Calculated properties

Q: What does GFN1-xTB (tight binding) give for Ga5PAs4 [I-4]?
A: The B$_{0}$ is 59 GPa.

Q: What does PBEsol give for YLaK$_{2}$O$_{4}$ [P2/m]?
A: The B$_{0}$ is 79 GPa.

Q: What does HSE06 give for In$_{2}$BaSb [P4mm]?
A: The B$_{0}$ is 30 GPa.

Q: What does SevenNet-l3i5 (machine-learned potential) give for SrNi2Al3 [P6/mmm]?
A: The B$_{0}$ is 84 GPa.

Task: estimate the MACE-MPA-0 (machine-learned potential) result for ZnPd$_{2}$Nb [I4/mmm].
Answer: B$_{0}$ 155 GPa

Q: What does PBEsol give for Zn$_{6}$HfMg$_{2}$ [P6/mmm]?
A: The B$_{0}$ is 83 GPa.

Task: estimate the PBEsol result for CdMgK$_{2}$P$_{2}$ [P-4m2].
Answer: B$_{0}$ 33 GPa

Task: estimate the PBEsol result for La3YP4 [Pm-3m].
Answer: B$_{0}$ 80 GPa

Q: What does PBEsol give for Mo2Co5NiAl4 [I4/mmm]?
A: The B$_{0}$ is 218 GPa.

Task: estimate the MACE-MPA-0 (machine-learned potential) result for In$_{8}$Ta$_{3}$Hf [I4/mmm].
Answer: B$_{0}$ 102 GPa

Q: What does PBEsol give for Bi$_{3}$Sn$_{2}$Hf$_{4}$Sb$_{3}$ [Fmm2]?
A: The B$_{0}$ is 90 GPa.

Q: What does SevenNet-l3i5 (machine-learned potential) give for GaPt$_{2}$Mg$_{4}$Ge [P-6m2]?
A: The B$_{0}$ is 81 GPa.

Q: What does PET-OMat-S (machine-learned potential) give for La$_{2}$CaTe$_{3}$ [P-3m1]?
A: The B$_{0}$ is 46 GPa.

Task: estimate the PBEsol result for CoRhTa$_{2}$ [P4/mmm].
Answer: B$_{0}$ 253 GPa

Task: estimate the MACE-MPA-0 (machine-learned potential) result for NbBiCa$_{2}$O$_{6}$ [R-3].
Answer: B$_{0}$ 121 GPa

Q: What does PBEsol give for AlZnY$_{2}$ [Amm2]?
A: The B$_{0}$ is 63 GPa.